Calculated properties

At the r²SCAN level, Au<sub>2</sub>Si [C2/m, no. 12] shows an average volume per atom of 18 Å3/atom.